DFT results

formula; case; theory; remark; conduction valley offset ΔEL from the band edge (undoped host) [eV]; shift of the L-point conduction band valley relative to EC after doping [eV]; CBM-referenced Gamma-valley energy of the dopant-free host [eV]; Γ-valley energy relative to the conduction band edge (doped minus undoped) [eV]
Cd-doped AlSb (F-43m, 5.4×10²⁰ cm⁻³, 3.12% of Al sites substituted); non-SOC calculation, ordered array of charge-neutral dopants, undoped r2SCAN+rVV10 cell parameters; LAK on r2SCAN geometries; not checked against measurements; 0.216; 0.002; 0.706; 0.006